First-principles data

1. W5Al2C3 (R-3m): GGA-PBEsol (remark: doubtful: the cell's symmetry or starting geometry may have kept it from a lower structure) average DOS within approximately ±0.4 eV of the Fermi level 0.636 states/eV per atom